DFT results

1. hydrogen-terminated diamond (111) surface with one H on each surface C, band of the symmetric C-H stretch of CH3 bonded to Si (3 modes per cell) at the reacting site after the step C-H* + SiMe3(NMe2) → C-SiMe3* + HNMe2, A_cell = 0.9 nm²: rev-vdW-DF2 (remark: the product may have lower forms) intensity-weighted band center in the harmonic approximation 2924 cm^-1
2. half-cell reaction [As(HPO4)(OH)4]⁻ + 2 H⁺ + 2 e⁻ ⇌ [As(HPO4)(OH)2]⁻ + 2 H2O (aqueous), ligand, in any protonation state: phosphate: r2SCAN-D4/SMD//B3LYP-D4 with no outer waters (remark: the same calculation in ωB97M-V/SMD missed its lab check; the method's mean absolute error on like measurements is 0.26 V) standard electrode potential relative to the standard hydrogen electrode (SHE) 0.55 V